DFT results

Al2Se3S2 in Cm
functional: RS-DDH
calculated smallest direct gap: 3.017 eV

C3S8 in P-1, at 1.5 GPa
functional: HISS
calculated smallest direct gap: 2.894 eV

cesium lead iodide in Cmcm, (001) biaxial strain, ε = +0.8%
functional: HSE06
calculated smallest direct gap: 3.127 eV
median energy of the optical transitions: 5.478 eV

Ga₂ScAlO₆ in C2/m, constrained to the Lu₂ScAlO₆ lattice
functional: HSE06
calculated smallest direct gap: 2.481 eV
hole mass (harmonic mean over directions): 1.093 m_e

Sr₂NiH₄ in I4/mmm
functional: rSCAN
calculated smallest direct gap: 0.390 eV

LiTaS3 in R3c
functional: PBEsol
calculated smallest direct gap: 0.572 eV

Ag₆AsPO₈ in R3
functional: evGW0@r²SCAN
calculated smallest direct gap: 2.088 eV

NaFeS₂ in I4̄2d, constrained to the AgFeS₂ lattice
functional: HSE06
calculated smallest direct gap: 2.747 eV
largest spin moment on one atom: 3.691 μB

InGaAlN₃ in I4mm
functional: HSE06
calculated smallest direct gap: 2.702 eV

C₂H₁₂F₆N₆Ti in C2/m
functional: HSE06+D3(BJ)
calculated smallest direct gap: 4.630 eV

LiYTi₂O₆ in R3, uniaxially strained by +1% along [112̄0]
functional: GLLB-SC
calculated smallest direct gap: 5.481 eV

Sr₂BiNbO₆ in C2/m
functional: r²SCAN0
calculated smallest direct gap: 4.108 eV

C₁₆H₁₁IS in P1
functional: rVV10
calculated smallest direct gap: 1.296 eV

BeHg₃S₄ in R3m
functional: MN15
calculated smallest direct gap: 2.453 eV

Y₂GaAlN₄ in C2/m, uniaxially strained by -0.5% along [010]
functional: TASK
calculated smallest direct gap: 2.678 eV

SrCa2Sc4O9 in R32
functional: GW (G0W0 from PBE)
calculated smallest direct gap: 5.739 eV